According to r²SCAN+rVV10 + transition-state theory with a kT/h prefactor, an O vacancy near the interface of SiO2 on Si(001) (model 2) (1.4 Å into the Si from interface 1, total charge 0, reaction: Si-Si + NH3 → Si-NH2 + H-Si) (remark: one path at one site in one model; the bonds that change differ from those named; may include a change elsewhere in the stack; not checked against measurements) has a log10 of the zero-point-corrected forward rate per second (at 125 °C) of 0.7, a log10 of the zero-point-corrected forward rate per second (at 400 °C) of 5.9, a log10 of the zero-point-corrected reverse rate per second (at 125 °C) of 3.3 and a log10 of the zero-point-corrected reverse rate per second (at 400 °C) of 7.5.

At the PBEsol on r²SCAN geometries level, tungsten vacancy (V_{W}) diffusion in hexagonal tungsten carbide [P-6m2, hexagonal] (native-atom diffusion, not impurity diffusion) (remark: not checked against measurements; activation energies built on it missed their lab check) shows a migration barrier (in all three dimensions) of 4.06 eV.

At the B2GP-PLYP-D3(BJ)//ωB97X-D3(BJ) level, gaseous B2(OH)4 (name: tetrahydroxydiboron) (remark: the ion is at best metastable) shows an adiabatic ionization energy of 9.44 eV.

According to r²SCAN-D4//ωB97X-D3(BJ), gaseous TaOF (name: fluorooxotantalum) has an electronic energy of the triplet relative to the singlet of 0.13 eV.

At the r²SCAN+rVV10 level, one Cs atom on free-standing monolayer 1T-PtS2 with one S vacancy in the upper face (where it lands from above, in a periodic sheet of 47 atoms) shows a highest filled level relative to the vacuum (on the atom's side) of -4.40 eV and a lowest empty level relative to the vacuum (on the atom's side) of -3.96 eV.

According to ωB97X-D3(BJ), gaseous InCl3(PH3) (name: trichloro(phosphine)indium) has a Hirshfeld charge on the In atom of 0.50 e, a Hirshfeld charge on each Cl atom of -0.28 e and a Hirshfeld charge on the phosphine ligand of 0.33 e.

At the ωB97M-V//ωB97X-D3(BJ) level, gaseous SiF3O (name: trifluorosiloxy radical) shows an adiabatic ionization energy of 12.63 eV.

At the LAK on r²SCAN geometries level, an O atom (bonded to 2 In, 1 Ga and 1 Zn; 2.79 Å from the defect) at an O vacancy holding two H (charge 0; as two H on metals; the missing O was bonded to 4 In; nearest metals In at 2.1 Å, In at 2.2 Å, In at 2.6 Å, In at 2.6 Å and In at 3.3 Å) in amorphous In-Ga-Zn oxide (In:Ga:Zn = 4:2:3) (remark: such values missed their lab check; a learned potential made the glass) shows a quadrupole coupling C_Q of ¹⁷O of -2.75 MHz.

At the transition-state theory on r²SCAN+rVV10 level, tetrakis(tert-butoxo)hafnium adsorbed on a full inhibitor layer of aniline (bound by aniline + OH* → C6H6N* + H2O; 4.2 per nm²) on non-crystalline HfO2 with 6.7 surface OH groups per square nanometer (1.19 nm² supercell) (remark: not checked against measurements; crowded by its periodic images; one patch of a glass that a learned potential made; with estimated vibrations) shows a Arrhenius activation energy of molecular desorption (250 °C) of 0.91 eV, a log10 of the prefactor of molecular desorption in s⁻¹ (250 °C) of 20.8, a log10 of the rate constant of molecular desorption in s⁻¹ (150 °C) of 9.9 and a log10 of the rate constant of molecular desorption in s⁻¹ (250 °C) of 12.0.

At the r²SCAN molecular dynamics level, the recoil ejection of Re from the surface of clean (0001) surface of rhenium (one recoil event of 11.34 eV, momentum normal to the surface and toward the vacuum, outermost Re held to the surface by 9 Re–Re bonds, 0.79 nm² cell at 0 K) shows a force pulling the Re back (at 167.72 fs) of 1.23 eV/Å, a force pulling the Re back (at 215.72 fs) of 0.54 eV/Å and a force pulling the Re back (at 275.72 fs) of 0.27 eV/Å.

At the r²SCAN + a Boltzmann size-effect model level, hexagonal CaCu5 [P6/mmm, hexagonal] (J ∥ [-12-10] on (10-11), single crystal, Fuchs-Sondheimer-type diffuse surfaces with p = 0) (remark: not checked against measurements; its bulk resistivity comes from a calculation that missed its lab check) shows a square-wire resistivity at 295 K (5 nm wide) of 26.8 μΩ cm, a square-wire resistivity at 295 K (10 nm wide) of 17.2 μΩ cm and a square-wire resistivity at 295 K (20 nm wide) of 12.3 μΩ cm.

At the harmonic transition-state theory on rev-vdW-DF2 level, the reaction Ni(acac)* → Ni* + acac* on Al/Ni-terminated NiAl(110) precovered with 6.4 O per nm² (0.94 nm² cell, acac: acetylacetonate) (remark: this method missed its lab check on clean surfaces' barriers; the surface itself rearranges; the saddle has no imaginary mode on a rigid slab; the search may have missed a lower arrangement of the layer) shows a log10 of the forward rate constant in s⁻¹ (200 °C) of 5.7, a log10 of the forward rate constant in s⁻¹ (300 °C) of 6.9 and a log10 of the forward rate constant in s⁻¹ (400 °C) of 7.7.

According to scalar-relativistic r²SCAN, an isolated pair of neutral N and Mo atoms (lowest electronic state found, classical scattering by the repulsive part of the potential, Mo striking N at rest, by laboratory energy) (remark: not checked against measurements) has a nuclear stopping cross section (at 785 eV) of 425 eV Å², a nuclear stopping cross section (at 2355 eV) of 795 eV Å², a nuclear stopping cross section (at 7850 eV) of 1290 eV Å² and a nuclear stopping cross section (at 23550 eV) of 1720 eV Å².

According to RPBE on r²SCAN geometries, Cu replacing Mo at the peak of the γ-surface path for a 1/2[11-1] displacement on (112) in cubic molybdenum [Im-3m, cubic] (remark: not checked against measurements) has a segregation energy (on the site nearest the fault plane, negative if bound) of -0.724 eV.

At the HSE06 on r²SCAN geometries level, an O atom (bonded to 1 In, 1 Ga and 1 Zn; 3.06 Å from the defect) at interstitial H (charge -1; as a hydroxyl; nearest metals Zn at 2.3 Å, Ga at 2.3 Å, In at 2.5 Å, Ga at 2.8 Å and In at 2.8 Å) in InGaZnO4 quenched into the amorphous state at 3 K ps⁻¹ (remark: such values missed their lab check; a learned potential made the glass; it may ionize in a larger cell; metals trap two of the electrons, and in HSE06 such forms are almost never as stable as charge +1) shows a quadrupole coupling C_Q of ¹⁷O of 5.64 MHz.

According to CCSD(T)//ωB97X-D3(BJ), the gas-phase ion-pair formation e⁻ + AlH(CF3) → AlH⁺ + CF3⁻ + e⁻ (remark: not checked against measurements) has a thermochemical threshold energy at 0 K of 8.38 eV.